First-principles data

r2SCAN predicts that BiPdSe [P213] has an elastic stiffness C11 of 136 GPa, an elastic stiffness C12 of 61.8 GPa and an elastic stiffness C44 of 27.0 GPa.